According to PET-OMat-S (machine-learned potential), the Sr_La defect (site 1 of 2) in IrLa2Ca in R3m, no. 160 (1 out of 14) has an energy of substitution of 0.59 eV. At the PET-MAD-S 1.6 (machine-learned potential) level, the Ge_Ga defect (next to 4 As) in Ga2In2As3Sb in Pmm2, no. 25 (1 out of 8) shows an energy of substitution of 1.05 eV. At the DFT (r2SCAN) level, Sn substituting for Mg (13-fold site) in Mg4CuIn in C2/c (1 in 16) shows an energy of substitution of 0.26 eV. At the DFT (r2SCAN) level, the Pt_Fe defect in Ni3Co3Fe2 in P-1, no. 2 (1 out of 8) (remark: doubtful: it includes the strain energy of another functional's geometry) shows an energy of substitution of -0.53 eV. According to r2SCAN+SOC, Sr substituting for Y (next to 2 Al, 10 Y and 1 Zn) in Y8ZnAl2 in P-1 (1 in 24) (remark: doubtful: it includes the strain energy of another functional's geometry) has an energy of substitution of 0.70 eV. According to DFT (r2SCAN), the Ga_Al defect in AlNb5 in C2/m, no. 12 (1 out of 4) has an energy of substitution of -0.11 eV. According to PET-OMat-S (machine-learned potential), the Se_As defect in chromium diarsenide (CrAs2) in Pnn2, no. 34 (1 out of 24) has an energy of substitution of -0.29 eV. At the SevenNet-l3i5 (machine-learned potential) level, the Al_Ge defect (next to 4 Ge and 4 Zr) in AuZrGe2 in P4/nmm, no. 129 (1 out of 16) shows an energy of substitution of -0.23 eV. According to DFT (r2SCAN), the Mg_Zn defect (site 3 of 3) in Zn6Sr5 in C2/m, no. 12 (1 out of 18) has an energy of substitution of 0.59 eV. At the r2SCAN+rVV10+SOC level, the Ca_Mg defect in ZnAg2Mg in Fm-3m, no. 225 (1 out of 8) shows an energy of substitution of 0.22 eV. According to DFT (LDA), the Hf_Nb defect (3-fold site) in GaNb3C2 in P63/mmc, no. 194 (1 out of 24) (remark: doubtful: it includes the strain energy of another functional's geometry) has an energy of substitution of -0.59 eV. At the MACE-MPA-0 (machine-learned potential) level, As substituting for N (site 2 of 3) in Hf4Zr2CN5 in C2/m (1 in 15) shows an energy of substitution of 4.43 eV. According to hybrid DFT (HSE06), the N_C defect in TaTi3C in C2/m, no. 12 (1 out of 6) has an energy of substitution of -1.98 eV. According to DFT (PBEsol), the Cu_Au defect in AuPd2Cr in P4/mmm, no. 123 (1 out of 8) has an energy of substitution of 0.20 eV. At the PET-MAD-S 1.6 (machine-learned potential) level, Cd substituting for Al in Cu2ZnAlSe4 in I-42m (1 in 4) shows an energy of substitution of 1.79 eV. According to rev-vdW-DF2, the Cd_Sn defect in kesterite-type copper zinc tin sulfide (1 out of 4) (remark: doubtful: it includes the strain energy of another functional's geometry) has an energy of substitution of 0.10 eV. According to optPBE-vdW, the Ga_In defect in InTi2 in Cmcm, no. 63 (1 out of 12) (remark: doubtful: it includes the strain energy of another functional's geometry) has an energy of substitution of -0.52 eV. According to PET-MAD-S 1.6 (machine-learned potential), the Se_Si defect in Ca3SiO in Imma, no. 74 (1 out of 6) has an energy of substitution of -1.47 eV. According to hybrid DFT (HSE06), the Y_Ba defect in Ti2LaBaO6 in P4/mmm, no. 123 (1 out of 4) has an energy of substitution of 1.14 eV. At the hybrid DFT (HSE06) level, the In_Au defect (site 1 of 3) in Ga3Au4La2Si in C222, no. 21 (1 out of 12) shows an energy of substitution of 0.17 eV. At the MACE-MPA-0 (machine-learned potential) level, Zr substituting for Ti in TiNiAl5 in R3m (1 in 4) shows an energy of substitution of 0.25 eV. At the WC level, the Nb_Cd defect in chalcopyrite cadmium germanium arsenide in I-42d, no. 122 (1 out of 10) (remark: doubtful: it includes the strain energy of another functional's geometry) shows an energy of substitution of 1.55 eV. According to hybrid DFT (HSE06), Sb substituting for Cd in LiCdBO3 in P-6 (1 in 6) has an energy of substitution of 3.15 eV. According to BEEF-vdW, the Ta_Hf defect in Cu4HfSc5 in P4/mmm, no. 123 (1 out of 4) (remark: doubtful: it includes the strain energy of another functional's geometry) has an energy of substitution of 0.36 eV.